Computed values

When Ca2PtO4 in Cmmm, orthorhombic is calculated with GGA-PBEsol, the hole effective mass (harmonic mean over directions) is 1.652 m_0, the arithmetic mean of the Voigt and Reuss shear moduli is 51.66 GPa, the Hill-averaged Young's modulus is 133.0 GPa, the ν_VRH is 0.287 and the isotropic aggregate VP is 5.531 km s⁻¹.
When ordered WSe1.25Te0.75 in P3m1, trigonal is calculated with BEEF-vdW, the hole effective mass (harmonic mean over directions) is 0.772 m_0.